First-principles data

1. YNbSn in No. 129: DFT-PBEsol formation enthalpy -0.5 eV per atom